Computed values

Mo(C6H6)2 adsorbed on W(110), with half a layer of O in threefold hollows (2×1), coverage 0.88 per nm², intact by r2SCAN+rVV10 (remark: not checked against measurements) => adsorbate binding energy E_b (more negative = stronger binding) -1.27 eV
CH3CH2CH2CH3 adsorbed on Rh(111) by optB88-vdW//rev-vdW-DF2 (remark: the same calculation in rev-vdW-DF2 missed its lab check) => adsorption energy ΔE_ads (exothermic negative) -0.65 eV, formation energy with CH4(g) and H2(g) as reference states 1.30 eV
phenol adsorbed on a free monolayer of MoS2, 0.72 intact molecules per nm² by ωB97M-V//r2SCAN+rVV10 (remark: not checked against measurements) => adsorbate binding energy E_b (more negative = stronger binding) -0.70 eV
WCl3 adsorbed on Si-terminated tetragonal WSi2(112) by rev-vdW-DF2 (remark: this method missed its lab check) => adsorption energy ΔE_ads (exothermic negative) -5.31 eV, formation energy referenced to solid W and gas-phase HCl and H2 -3.34 eV
SiO on Si-terminated RhSi(011) (MnP prototype, axes b < a < c) by RPBE//rev-vdW-DF2 (remark: the same calculation in rev-vdW-DF2 missed its lab check) => adsorption energy ΔE_ads (exothermic negative) -2.41 eV, formation energy relative to H2O(g), SiH4(g) and H2(g) -1.06 eV
EtCpH adsorbed on Al-terminated RuAl(100), EtCpH: 1-ethylcyclopentadiene by optB88-vdW//rev-vdW-DF2 (remark: the same calculation in rev-vdW-DF2 missed its lab check) => adsorption energy ΔE_ads (exothermic negative) -1.57 eV, formation energy with CH4(g) and H2(g) as reference states 5.51 eV
atomic S adsorbed on Si0.5Ge0.5(100)-(2×1), with one H on each dimer atom, coverage 0.82 per nm² by r2SCAN+rVV10 (remark: not checked against measurements; one random arrangement of the alloy; a bond of the surface opens) => adsorbate binding energy E_b (more negative = stronger binding) -4.30 eV
SiH3(NMe2) adsorbed on 4H-SiC(0001), with one H on each top Si atom, 1.02 intact molecules per nm² by r2SCAN+rVV10 (remark: not checked against measurements) => adsorbate binding energy E_b (more negative = stronger binding) -0.33 eV
SiHF3 adsorbed on Si-terminated NbSi2(10-12) by rev-vdW-DF2 (remark: this method missed its lab check; some starts fell apart, so it may be short-lived) => adsorption energy ΔE_ads (exothermic negative) -0.23 eV, formation energy relative to HF(g), SiH4(g) and H2(g) -4.14 eV
AlMe3 adsorbed on bare α-quartz SiO2(0001), closed by siloxane bridges, coverage 0.70 per nm², intact by rev-vdW-DF2//r2SCAN+rVV10 (remark: not checked against measurements; counts from the monomer, though the vapour can be largely dimers) => adsorbate binding energy E_b (more negative = stronger binding) -0.46 eV
GaBr3/hydroxylated α-Al2O3(0001), bridging OH density 15.3 nm⁻², 0.73 intact molecules per nm² by rev-vdW-DF2//r2SCAN+rVV10 (remark: not checked against measurements; counts from the monomer, though the vapour can be largely dimers) => adsorbate binding energy E_b (more negative = stronger binding) -1.74 eV
MeSH adsorbed on β-Si3N4(0001) with 6.0 F and 6.0 NH per nm², coverage 0.67 per nm², intact by HSE06-D3//r2SCAN+rVV10 (remark: not checked against measurements) => adsorbate binding energy E_b (more negative = stronger binding) -0.47 eV
HF on hydroxylated monoclinic HfO2(001) with 7.6 bridging OH per nm², 0.95 intact molecules per nm² by r2SCAN+rVV10 (remark: not checked against measurements; at best metastable, as a reacted form is lower in r2SCAN+rVV10) => adsorbate binding energy E_b (more negative = stronger binding) -0.79 eV
NH3 on NH-covered TiN(111) (θ = 1 ML NH, next-layer N sites), 1.08 intact molecules per nm² by r2SCAN+rVV10 (remark: not checked against measurements; an idealized termination) => adsorbate binding energy E_b (more negative = stronger binding) -0.23 eV
AlCl3 adsorption complex on OH-covered amorphous Ta2O5, with 4.7 OH groups/nm², 0.79 intact molecules per nm² by RPBE-D3//r2SCAN+rVV10 (remark: not checked against measurements; partly dissociated, with a bond stretched by over 18%; one small patch, and a learned potential made the glass; counts from the monomer, though the vapour can be largely dimers; the surface is metastable, as it has a lower form) => adsorbate binding energy E_b (more negative = stronger binding) -2.04 eV
cyclic CH2CH2CH2CH2CH2CH2CH2CH2 adsorbed on the Ir(111) surface by rev-vdW-DF2 (remark: this method missed its lab check) => adsorption energy ΔE_ads (exothermic negative) -0.82 eV, formation energy with CH4(g) and H2(g) as reference states 4.65 eV
adsorbed H2 on a fluorinated monoclinic ZrO2 (-111) surface carrying 18.0 F atoms per nm², 0.75 intact molecules per nm² by ωB97M-V//r2SCAN+rVV10 (remark: not checked against measurements; the surface is metastable, as it has a lower form) => adsorbate binding energy E_b (more negative = stronger binding) -0.12 eV
NMe3 adsorbed on diamond(100)-(2×1), with one H on each dimer atom, 0.99 intact molecules per nm² by HSE06-D3//r2SCAN+rVV10 (remark: not checked against measurements) => adsorbate binding energy E_b (more negative = stronger binding) -0.36 eV
disilazane adsorbed on bare Cu(111), 1.14 intact molecules per nm² by vdW-DF2 (remark: the same calculation in r2SCAN+rVV10 missed its lab check) => adsorbate binding energy E_b (more negative = stronger binding) -0.40 eV
(3-aminopropyl)triethoxysilane adsorbed on Si(100)-(2×1), with one Cl on each dimer atom, 0.42 intact molecules per nm² by HSE06-D3//r2SCAN+rVV10 (remark: not checked against measurements) => adsorbate binding energy E_b (more negative = stronger binding) -0.95 eV
AlH2(CH2CHCH2) adsorbed on the Al/Ni-terminated NiAl(110) surface by optB88-vdW//rev-vdW-DF2 (remark: the same calculation in rev-vdW-DF2 missed its lab check) => adsorption energy ΔE_ads (exothermic negative) -2.07 eV, formation energy referenced to solid Al and gas-phase CH4 and H2 1.84 eV
NH2 on a distorted clean cubic TaN(100) surface, 0.65 intact molecules per nm² by vdW-DF2 (remark: the same calculation in r2SCAN+rVV10 missed its lab check; the clean slab has a lower form in this method; the thin slab distorts; the surface is metastable, as it has a lower form) => adsorbate binding energy E_b (more negative = stronger binding) -3.38 eV
SiHI3 adsorbed on Si-terminated hexagonal MoSi2(10-11) by rev-vdW-DF2 (remark: this method missed its lab check) => adsorption energy ΔE_ads (exothermic negative) -0.70 eV, formation energy relative to HI(g), SiH4(g) and H2(g) -2.72 eV
SiBr3I adsorbed on Si-terminated ZrSi2(021) (axes c < a < b) by optB88-vdW//rev-vdW-DF2 (remark: the same calculation in rev-vdW-DF2 missed its lab check) => adsorption energy ΔE_ads (exothermic negative) -0.86 eV, formation energy with HBr(g), SiH4(g), HI(g) and H2(g) as reference species -3.85 eV